Computed values

RPBE run on Sc at the Σ5 (310)[001] symmetric tilt grain boundary in bcc Mo, 1.27 solute atoms per nm² (remark: the same calculation in r2SCAN missed its lab check) finished: segregation energy at the most favorable segregation site, referenced to the lowest-energy bulk Mo site (negative means segregation is favorable) = -0.31 eV